Calculated properties

RPBE//rev-vdW-DF2 gives CHCCHC_ads on rhodium (100) (remark: the same calculation in rev-vdW-DF2 missed its lab check) a formation energy (reference species: CH$_4$(g), H$_2$(g)) of 5.24 eV. HSE06 hybrid DFT gives an interstitial N2 molecule in amorphous In2O3 (at a site beside a void where it rests at charge 0 as an N2 molecule, with N bonded to no metal, and N bonded to In at 2.53 Å, In at 2.64 Å, Fermi level at the conduction band minimum, against N2 gas) (remark: a learned potential made the glass; not checked against measurements; without dispersion; one site in one model; includes a lasting rearrangement of the glass) an E$_f$ (q = 0) of 1.56 eV.